Calculations on CdBiO2I (P2_1/m) with an optimally tuned hybrid (PBE-based, with a spin-orbit correction) yield a calculated excess of the least direct gap over the band gap, by the optimally tuned hybrid of 0.19 eV.
Calculations on Sb2SeS2 (P2_1) with an optimally tuned hybrid (PBE-based, with a spin-orbit correction) yield a calculated excess of the least direct gap over the band gap, by the optimally tuned hybrid of 0.00 eV.
Calculations on tetragonal bismuth oxide iodide (P4/nmm) with an optimally tuned hybrid (PBE-based, with a spin-orbit correction) yield a calculated excess of the least direct gap over the band gap, by the optimally tuned hybrid of 0.08 eV.
Calculations on TaCuRb2S4 (Fddd) with an optimally tuned hybrid (PBE-based, with a spin-orbit correction) yield a calculated excess of the least direct gap over the band gap, by the optimally tuned hybrid of 0.19 eV.
With an optimally tuned hybrid (PBE-based, with a spin-orbit correction), we obtain for PbO (lead(II) oxide) (P4/nmm) a calculated excess of the least direct gap over the band gap, by the optimally tuned hybrid of 0.60 eV.
Calculations on VLi3S4 (P-43m) with an optimally tuned hybrid (PBE-based) yield a calculated excess of the least direct gap over the band gap, by the optimally tuned hybrid of 0.30 eV, a tuned share of exact exchange at short range of 27.2 % and a spread of the Wannier function that it's tuned on of 2.02 Å².
With an optimally tuned hybrid (PBE-based), we obtain for orthorhombic calcium titanate a calculated excess of the least direct gap over the band gap, by the optimally tuned hybrid of 0.00 eV, a tuned share of exact exchange at short range of 23.3 % and a spread of the Wannier function that it's tuned on of 1.14 Å².
With an optimally tuned hybrid (PBE-based), we obtain for NaClO4·H2O (C2/c) a calculated excess of the least direct gap over the band gap, by the optimally tuned hybrid of 0.00 eV, a tuned share of exact exchange at short range of 46.9 % and a spread of the Wannier function that it's tuned on of 2.58 Å².
With an optimally tuned hybrid (PBE-based, with a spin-orbit correction), we obtain for CaYO2(NO2) (Cm) a calculated excess of the least direct gap over the band gap, by the optimally tuned hybrid of 0.22 eV.
Calculations on CdIn2Se4 (cadmium indium selenide) (I-42m) with an optimally tuned hybrid (PBE-based, with a spin-orbit correction) yield a calculated excess of the least direct gap over the band gap, by the optimally tuned hybrid of 0.00 eV.
With an optimally tuned hybrid (PBE-based, with a spin-orbit correction), we obtain for CdSiN2 (Pna21) a calculated excess of the least direct gap over the band gap, by the optimally tuned hybrid of 0.54 eV.
Calculations on AuKS2 (P4/mbm) with an optimally tuned hybrid (PBE-based, with a spin-orbit correction) yield a calculated excess of the least direct gap over the band gap, by the optimally tuned hybrid of 0.38 eV.